* ZnS(110) (B3 structure) with a partially dissociated H2S layer (1:1 with surface Zn, one-third present as SH + H), band of the rock of SH2 bonded to Zn (mixed with the wag of SH2 bonded to Zn; 3 modes per cell) at the reacting site before the step S-H* + SiMe3(NMe2) → S-SiMe3* + HNMe2, simulation cell of 1.2 nm²: rev-vdW-DF2 (remark: not checked against measurements) infrared intensity (per cell, field normal to the surface) 2.6 km/mol
* ordered AlSb0.75As0.25 (space group P-43m), O(As) defect, alloy with an ordered atomic arrangement: DD-RSH-CAM (remark: spin-orbit coupling matters here, and is left out; this method missed its lab check) transition level above valence band (+1/-1) 0.78 eV, transition level below conduction band (+1/-1) 0.69 eV
* clean (-111) face of HfO2 in the monoclinic phase, C atom (in C4H10N; bonded to 2 H, N and C; one of 2 alike) of the adsorbed product of the step SiH2(NEt2)2 → SiH2(NEt2)* + NEt2*, coverage 0.76 × 10¹⁴ cm⁻²: r²SCAN ΔSCF on r²SCAN+rVV10 geometries (remark: its lab check passed, but had no case like this; the product may have lower forms) core-level C 1s binding energy (from the vacuum level of the adsorbate-free surface, calibrated to one measured line) 289.83 eV
* a-InGaO (In:Ga = 3:1), O atom (bonded to 3 In and 1 Ga; 3.42 Å from the defect) at an O vacancy (charge +2; the missing O was bonded to 3 In; nearest metals In at 2.2 Å, In at 2.3 Å, In at 2.4 Å, Ga at 3.6 Å and Ga at 3.8 Å): DFT-r2SCAN (remark: such values missed their lab check; a learned potential made the glass; includes a lasting rearrangement of the glass) quadrupole coupling C_Q of ¹⁷O -2.37 MHz, field-gradient asymmetry η 0.67
* amorphous In-Zn oxide (In:Zn = 1:2), Zn atom (neighbours O at 1.94, 1.97, 2.08 and 2.22 Å; H at 1.75 Å; nearest metal Zn at 2.81 Å; 1.75 Å from the defect) at interstitial H (charge -1; as H on metal; nearest metals Zn at 1.8 Å, In at 2.0 Å, In at 2.1 Å, Zn at 2.9 Å and Zn at 2.9 Å): DFT-r2SCAN (remark: not checked against measurements; a learned potential made the glass; usually not the lowest form at this charge; includes a lasting rearrangement of the glass; without the cell's charged background, about 0.2 eV higher per unit of positive charge; with the core hole its sign may differ) initial-state Zn 1s binding-energy shift (relative to its element's mean in the defect-free film) 0.24 eV, initial-state Zn 1s binding-energy shift (relative to the same atom without the defect) 0.49 eV
* α-cristobalite SiO2(101) surface with 4.9 single silanol groups per nm², band of the Si-O stretch of OH bonded to Si (2 modes per cell) at the reacting site after the step Hf-O-H* + InMe3 → Hf-O-InMe2* + CH4 (earlier: HfCl4 binds at O-H and loses Cl as HCl, then H2O replaces the grafted group's Cl with OH, releasing HCl (three times)), simulation cell of 1.6 nm²: DFT-PBEsol (remark: such values missed their lab check in r2SCAN+rVV10; noisy force constants; the product may have lower forms) harmonic wavenumber (intensity-weighted mean) 941 cm-1
* wurtzite GaN (space group P63mc), Be(Ga)–V(N) pair, N↑ − N↓ equivalent to 1 μB at q = +1 and 0 μB at q = 0: HISS + one-dimensional multiphonon theory with HSE06 coupling (remark: one charge is never the lowest (negative U); other routes probably dominate; such values missed their lab check badly, and real capture can be far faster) direct multiphonon capture cross-section at 300 K (electron capture at charge +1) 4.7e-20 cm²
* amorphous In-Zn oxide (In:Zn = 1:1), O atom (bonded to 2 In and 2 Zn at 1.97 to 2.24 Å), defect-free, quenched sample 5: HSE06 on r²SCAN geometries (remark: such values missed their lab check; a learned potential made the glass; the sign means little, as η is near 1) quadrupole coupling C_Q of ¹⁷O -1.10 MHz
* reaction Ni(CH3C(CH2)CH3)Cl* → NiCl* + CH3C(CH2)CH3* on Al-terminated NiAl(100): harmonic transition-state theory on RPBE//rev-vdW-DF2 (remark: the barrier may be too low, as DFT didn't follow the whole path) log10 of the backward rate constant in s⁻¹ (300 °C, per site at unit coverages) 4.0
* 4H-SiC, Cl(C)–Ti(Si) pair, 4H polytype, charge +2, spin 1/2, on the quasi-cubic site of C and the quasi-cubic site of Si, about Cs symmetry, nucleus: Si with 3 C at 1.82 to 1.83 Å and 1 Cl at 2.28 Å, 3.9 Å from the atom with the most spin, mean of 2 alike: PBEsol on HSE06 geometries (remark: the isotropic part lacks core polarization) isotropic ²⁹Si hyperfine coupling a -16.8 MHz, axial ²⁹Si hyperfine coupling b (A∥ = a + 2b) -2.93 MHz
* reaction [Ru(C6H4O2)2(H2O)2]⁻(aq) + C6H4O2²⁻(aq) ⇌ [Ru(C6H4O2)3]³⁻(aq) + 2 H2O, ligand, in any protonation state: catecholate: ωB97M-V/C-PCM//B3LYP-D4 with no outer waters (remark: the same calculation in ωB97M-V/SMD missed its lab check) log10 of the binding constant at 25 °C 24.1
* bare Ta(110), C atom (bonded to H and 2 O, and to Ta of the surface) of intact adsorbed HCOOH, coverage 0.81 per nm²: PBEsol ΔSCF on r²SCAN+rVV10 geometries (remark: not checked against measurements) core-level C 1s binding-energy shift (relative to C bonded to H and 2 O in gaseous HCOOH, after adding the adsorbate-free surface's work function) -3.64 eV
* splitting of the silicon model compound Si(OH)3-SiH2SiH3 at the Si-Si bond by HF in water, 3 additional explicit water molecules, 1 M etchant, associative mechanism: r²SCAN-D4/SMD//B3LYP-D4 (remark: this method missed its lab check) Gibbs energy barrier at 25 °C (largest rise from the reactants or any minimum reached first) 59.7 kJ/mol, log10 of the Eyring rate per bond in s⁻¹ (25 °C, 1 mol/L of etchant) 2.3
* m-ZrO2, N(O)–Y(Zr) pair, charge +3, spin 1/2, on the O site with 3 Zr at a mean 2.09 Å, about C1 symmetry, nucleus: Y with 6 O at 2.16 to 2.35 Å, part of the defect, 3.63 Å from the atom with the most spin: PBEsol on HSE06 geometries (remark: the isotropic part lacks core polarization) isotropic ⁸⁹Y hyperfine coupling a -0.49 MHz, axial ⁸⁹Y hyperfine coupling b (A∥ = a + 2b) -0.14 MHz
* Al0.67Sc0.33N in the flat-layer P6_3/mmc-type hexagonal structure (planarity imposed), with Ca on 4.17% and Ti on 4.17% of cation sites, unstressed, disorder represented by a single Al28Sc16Ti2Ca2N48 quasirandom cell: DFT (LDA) (remark: not checked against measurements) lattice constant a 3.447 Å, lattice constant c 4.250 Å
* wurtzite AlN(0001) film sandwiched between two Pt(111) electrodes under short-circuit boundary conditions, 8 cation planes thick, fcc Pt strained to fit the film, abrupt single-domain model, with 1/3 N removed for each outermost cation at its top interface, polarized away from the top interface, planes counted from the interface that the polarization points away from: r²SCAN+rVV10 (remark: not checked against measurements; an electrode reconstructed) out-of-plane polar cation-anion offset in cation plane 8 0.63 Å